DFT results

r2SCAN gives NbMo2Mn6Si3 (C2/m) a ΔE_f of -0.10 eV atom⁻¹.
r2SCAN predicts that HfGeN₂O (#9) (-0.5% biaxial strain in the (001) plane) (remark: doubtful) has a hole effective mass m_h* harmonically averaged over directions of 3.079 m₀.
PBEsol gives Pd₁₂NiSn₃ (#123) (remark: doubtful: the average over energy may be far from the value at the Fermi level itself, and can even change the other way) a N(E) within ~0.4 eV of E_F of 0.859 states/eV per atom.
HLE17 gives C₈O₄S₂ (#58) (on the lattice of C8O4Se2) a theoretical band gap of 1.91 eV.